tetragonal MgPt$_{2}$Tm$_{2}$ in P4/mbm was studied in DFT-PBE (remark: 4f moments left out), where its net magnetic moment equals 0.0 μB/atom.

hexagonal In$_{2}$P$_{2}$Sr in P6$_{3}$/mmc was studied in hybrid DFT (HSE06), where its calculated least direct gap equals 1.02 eV.

Within r2SCAN+rVV10, orthorhombic AuBiNa$_{2}$ in Cmcm is found to have a density of 7.19 g/cm³, an energy above competing phases of -20 meV/atom and a cohesive energy of 2.57 eV/atom.

Within vdW-DF3-opt2, rhombohedral AgDyS$_{2}$ in R$\bar{3}$m (remark: 4f levels left out) is found to have a calculated least direct gap of 2.13 eV.

CsVOF3 in Pbam was studied in r2SCAN+U, where its formation energy equals -3.0 eV/atom.

Within r2SCAN+rVV10, trigonal As$_{2}$Mg$_{2}$Sr in P$\bar{3}$m1 is found to have a density of 3.83 g/cm³, an energy above competing phases of -130 meV/atom and a cohesive energy of 3.50 eV/atom.

tetragonal KNi$_{2}$P$_{2}$ in I4/mmm was studied in DFT-PBE, where its density equals 3.82 g/cm³, its energy above competing phases equals -25 meV/atom, its cohesive energy equals 3.98 eV/atom and its states at Fermi level equals 0.51 per eV per atom.

Within DFT-PBE, orthorhombic AgCs$_{2}$NbSe$_{4}$ in Fddd is found to have a density of 4.38 g/cm³, an energy above competing phases of 14 meV/atom and a cohesive energy of 3.65 eV/atom.